DFT results

Q: What does r²SCAN+rVV10 give for a rutile cell of 16 TiO2 formula units in which 1 Er and 1 Ta occupy Ti sites (lowest in energy of the arrangements tried, relaxed to σ_ij = 0, Cm space group) (remark: not checked against measurements; the rutile cell can't hold a distortion that may lower it; 4f levels left out)?
A: The share of O in the valence band edge is 0.97, the share of Ti in the conduction band edge is 0.88, the share of O in the conduction band edge is 0.06 and the share of Ta in the conduction band edge is 0.06.

Task: estimate the r²SCAN+rVV10 result for Ca-deficient perovskite CaTiO3 with 1 Ca-site vacancy and 2 Ca-site Gd per 8 f.u. (lowest-energy ordering sampled, stress-free Pm structure) (remark: not checked against measurements; 4f levels left out).
Answer: share of O in the valence band edge 0.95, share of Ti in the conduction band edge 0.93 and share of O in the conduction band edge 0.05

Task: estimate the r²SCAN+rVV10 result for Sr-site co-substituted SrZrO3 perovskite (1 Bi + 1 Na, 8-f.u. cell) (space group P1, fully optimized lattice, most stable atomic arrangement found) (remark: not checked against measurements; functionals give different space groups).
Answer: share of O in the valence band edge 0.85, share of Bi in the valence band edge 0.12, share of Zr in the conduction band edge 0.83, share of Sr in the conduction band edge 0.09 and share of O in the conduction band edge 0.07

Q: What does r²SCAN+rVV10 give for Ca-substituted perovskite SrTiO3 (4 Ca on Sr sites per 8 formula units) ((111) thin film clamped to the SrRuO3 substrate lattice, modeled by one SQS in space group P1) (remark: not checked against measurements)?
A: The share of O in the valence band edge is 0.98 and the share of Ti in the conduction band edge is 0.93.

Q: What does r²SCAN+rVV10 give for rutile TiO2 with 1 O replaced by S in a supercell of 16 formula units (stress-free, space group Fmm2) (remark: not checked against measurements; the rutile cell can't hold a distortion that may lower it)?
A: The share of O in the valence band edge is 0.53, the share of S in the valence band edge is 0.28, the share of Ti in the valence band edge is 0.19 and the share of Ti in the conduction band edge is 0.96.

Q: What does r²SCAN+rVV10 give for defective SrZrO3 in the perovskite structure with 1 Sr vacancy and 2 Zr-site Nb per 8 f.u. (space group P1, fully optimized lattice, most stable atomic arrangement found) (remark: not checked against measurements)?
A: The share of O in the valence band edge is 0.97, the share of Nb in the conduction band edge is 0.52, the share of Zr in the conduction band edge is 0.33, the share of O in the conduction band edge is 0.10 and the share of Sr in the conduction band edge is 0.06.

Task: estimate the r²SCAN+rVV10 result for rocksalt MgO with 1 Ti_Mg and 2 Li_Mg per 16 f.u. (energetically most favorable arrangement found, stress-free cell (I4/mmm)) (remark: not checked against measurements).
Answer: share of O in the valence band edge 0.98, share of Ti in the conduction band edge 0.86 and share of O in the conduction band edge 0.13

Task: estimate the r²SCAN+rVV10 result for perovskite SrHfO3 with 1 In for Hf and 1 Nb for Hf in 8 formula units (lowest arrangement found, stress-free, space group P-1) (remark: not checked against measurements).
Answer: share of O in the valence band edge 0.86, share of In in the valence band edge 0.09, share of Nb in the conduction band edge 0.60, share of Hf in the conduction band edge 0.24 and share of O in the conduction band edge 0.13

Q: What does r²SCAN+rVV10 give for the Ruddlesden-Popper phase Sr5Ti4O13 with 1 Pb substituted for Sr in a cell of 2 formula units (P1 symmetry, relaxed to zero stress) (remark: not checked against measurements)?
A: The share of O in the valence band edge is 0.63, the share of Pb in the valence band edge is 0.32 and the share of Ti in the conduction band edge is 0.95.

Q: What does r²SCAN+rVV10 give for anatase TiO2 with 1 In for Ti and 1 interstitial H in 16 formula units (lowest arrangement found, stress-free, space group Pm) (remark: not checked against measurements)?
A: The share of O in the valence band edge is 0.96 and the share of Ti in the conduction band edge is 0.97.